We ran PBEsol on PdTe₅ (P2/m) (applied [100]–[010] shear of +3.6%) (remark: without LO-TO splitting) and found that its highest Γ-point phonon frequency is 178 1/cm.
We ran PBEsol on ZrCuGe₂ (P4/nmm) (remark: without LO-TO splitting) and found that its highest Γ-point phonon frequency is 253 1/cm.
When BiTe₂ (C2/m) is calculated with PBEsol (remark: without LO-TO splitting), the highest Γ-point phonon frequency is 135 1/cm.
When Ni₅Ag₃ (Cmmm) is calculated with r2SCAN (remark: without LO-TO splitting), the highest Γ-point phonon frequency is 248 1/cm.
We ran r2SCAN on GaAl2P3 (Imm2) (-2% uniaxial strain along [100]) (remark: without LO-TO splitting) and found that its highest Γ-point phonon frequency is 451 1/cm.
We ran MACE-MPA-0 (machine-learned potential) on TaPd₂Ga (P4/mmm) (remark: without LO-TO splitting) and found that its highest Γ-point phonon frequency is 186 1/cm.
We ran HSEsol on BNbO₄ (I4̄) (remark: without LO-TO splitting) and found that its highest Γ-point phonon frequency is 1169 1/cm.
When AlSCl (P3m1) (+0.5% uniaxial strain parallel to [11̄00]) is calculated with rVV10 (remark: without LO-TO splitting), the highest Γ-point phonon frequency is 553 1/cm.